First-principles data

r²SCAN+rVV10 gives the etch step (*N)2Si(OH)2 + H2O(g) → (*N)Si(OH)3 + *NH (H2O breaking the Si-N back bond, with a neighbouring group of the surface as the proton's relay; once the site has reacted with 1 H2O) on amorphous Si3N4 with 4.3 NH2 and 4.3 NH per nm² (at the Si that starts bonded to O at 1.65, O at 1.66, N at 1.74 and N at 1.74 Å, whose 1.74 Å bond breaks, 1.16 nm² cell) (remark: not checked against measurements; one patch of a glass that a learned potential made; one site of one small amorphous model; the surface is metastable, as it has a lower form) a ΔE$_{ads}$ prior to reaction (< 0 when bound) of -0.77 eV and a net energy change from non-interacting reactants to product at the preferred site among those tested of -1.45 eV.

r²SCAN+rVV10 predicts that the reaction O-SiH3* + Me2NNH2 → O-SiH2(NHNMe2)* + H2 (co-reactant's ligand exchange; following O-H* + SiH3(NiPr2) → O-SiH3* + HNiPr2; the grafted Si is bonded to one O of the surface) on α-cristobalite SiO$_2$(101) surface with 4.9 single silanol groups/nm² (1.63 nm² surface cell) (remark: not checked against measurements) has a ΔE$_{ads}$ of the pre-reaction complex (negative when bound) of -0.95 eV, an energy of the separated products relative to the separated reactants of -0.86 eV, a ΔE$_{rxn}$ (separated reactants → separated products, best site found) of -1.21 eV, a reaction energy ΔE from non-interacting reactants to adsorbed products, desorption not included of -0.96 eV and a gaseous product desorption energy of 0.10 eV.

rev-vdW-DF2//r²SCAN+rVV10 gives the reaction SiH3Cl(g) → SiH2Cl* + H* (dissociative adsorption) at the two atoms of the upper terrace's last dimer (bare Si and bare Si) on otherwise H-covered Si(001)-2×1 with rebonded SB steps (4.73 nm² cell) (remark: not checked against measurements) an adsorption energy of the reactant before it reacts (negative values mean binding) of -0.31 eV and a reaction energy from separated reactants to product of -2.10 eV.

r²SCAN+rVV10 gives the reaction O-H* + SiH3Me → O-SiH2Me* + H2 (first ligand exchange) on hydroxylated α-Al2O3(0001), with 15.3 bridging OH per nm² (1.37 nm² cell) (remark: not checked against measurements) a ΔE$_{ads}$ of the pre-reaction complex (negative when bound) of -0.38 eV, an energy of the separated products relative to the separated reactants of -0.81 eV, a ΔE$_{rxn}$ (separated reactants → separated products, best site found) of -1.08 eV, a reaction energy ΔE from non-interacting reactants to adsorbed products, desorption not included of -0.91 eV and a gaseous product desorption energy of 0.10 eV.